Simulation summary

* (101)-oriented MoSi2-type Ti2Zn surface (I4/mmm, tetragonal), terminated by Ti over Zn: r²SCAN γ_surf 2.1 J/m^2
* (001)-oriented Ti3PtGa2 surface (P4/mmm, tetragonal), terminated by Ga over Ti and Pt: r²SCAN E_vac − EF 4.0 eV
* (001)-oriented Sc3AsTe surface (P2_1/m, monoclinic), terminated by Sc over Te: r²SCAN E_vac − EF 2.8 eV
* emplectite (BiCuS2), point defect Bi_i, defect formation energy minimized over growth conditions: r²SCAN+rVV10 with HSE06 band edges (remark: further charges may be stable) formation energy in the +3 charge state with the Fermi level at the valence band maximum -0.07 eV, formation energy in the +1 charge state with the Fermi level at the valence band maximum 1.32 eV
* SrZnPF (P4/nmm, tetragonal), neutral point defect v_P, μ_P at the P-rich limit: r²SCAN formation energy before relaxation 3.02 eV, change in net magnetisation 0.9 μB
* NiPd5 (P4/mmm), (100) surface, ending in 3 Pd over NiPd2: r²SCAN E_vac − EF 4.6 eV
* CrTiTe4 (C2/m, monoclinic): r²SCAN+rVV10 cell volume per atom 27 Å³ per atom
* (001)-oriented Ba2Cu2FeF12 surface (P-1, triclinic), terminated by a half-occupied layer of F over a half-occupied layer of F and Cu: r²SCAN γ_surf 0.7 J/m^2
* (100)-oriented A15 Mo3Si surface, terminated by a half-occupied layer of Mo over Mo2Si: r²SCAN γ_surf 2.8 J/m^2
* Nd2Ta2O7Cl2 (C2/m), (010) surface, ending in Nd2Ta2O7Cl2 over Nd2Ta2O7Cl2: r²SCAN (remark: 4f levels left out) energy of filled surface states above the top of the valence band 0.29 eV, depth of empty surface states below the conduction band minimum 0.35 eV, directionally averaged tensile surface stress 1.5 N/m
* Y3Ag3Ga8 (Immm), neutral Y vacancy, site 4i at 0 0 0.3, Y-rich: r²SCAN formation energy before relaxation 2.66 eV, change in net magnetisation 0.0 μB
* (011)-oriented BaRuO4 surface (P2_1/c, monoclinic), terminated by O over O and BaRu: r²SCAN on-site magnetic moment μ of the outermost Ru atoms 0.78 μB